- orthorhombic Si2N2O(100) on top of monoclinic ScAl3N4(010) [wurtzite (11-20)]: r2SCAN+rVV10 work of separation W_sep 3.16 J/m², interface dipole barrier 0.56 eV
- rhombohedral Ni3Se2(10-11) on top of tetragonal NbP(001): r2SCAN+rVV10 (remark: the work of separation and contact potential missed their lab checks) work of separation W_sep 1.43 J/m², work function of Ni3Se2 minus that of NbP 0.06 eV